DFT results

With r²SCAN, we obtain for rhombohedral Ag₁₃Bi₆Mn₂O₁₈ in R3m (two widely spaced dopants) (remark: doubtful: it includes the strain energy of another functional's geometry) a pair interaction energy E_int (negative values indicate attraction) of 1.307 eV.
Calculations on triclinic NiP₇Zn₄ in P1 (closely spaced dopants) with r²SCAN (remark: doubtful: the reference from which the result counts may be unsound) yield a pair interaction energy E_int (negative values indicate attraction) of -1.539 eV.